Compound & Symmetry & Theory & Remark & Mixing energy relative to LaInO$_3$ and BiInO$_3$ in the Pnma structure [meV/atom] \\
\hline
LaBi$_3$In$_4$O$_{12}$ & #6 & revTPSS & doubtful: it includes the strain energy of another functional's geometry & 1.381 \\
LaBiIn$_2$O$_6$ & #31 & DFT (LDA) & - & 2.717 \\